Simulation summary

BaCO3 (R3m, rhombohedral), (11-20)-oriented surface
functional: r²SCAN+rVV10
ionization potential (IP): 5.55 eV

CaO2 (C2/c, monoclinic), (10-1)-oriented surface
functional: DFT-r2SCAN
ionization potential (IP): 5.25 eV

AgAu3Sc4O8 (P2/m, monoclinic), (12-1)-oriented surface
functional: DFT-r2SCAN
ionization potential (IP): 5.20 eV

Sr3CuO2(O2)2 (P21/c), (100) surface
functional: r²SCAN+U+rVV10
ionization potential (IP): 4.50 eV

LiCa2ICl4 (P-1, triclinic), (001)-oriented surface
functional: r²SCAN+rVV10
ionization potential (IP): 7.38 eV

CsCl-type CsI, (110)-oriented surface
functional: r²SCAN+rVV10
ionization potential (IP): 5.19 eV
measured: CsI (Pm-3m): ionisation energy = 6.4 eV (photoemission threshold)

CsNaCa6Si2As2 (P2/m, monoclinic), (001)-oriented surface
functional: DFT-r2SCAN
ionization potential (IP): 1.65 eV

Cr2O3 (Pbcn), (100) surface
functional: DFT-r2SCAN
ionization potential (IP): 4.76 eV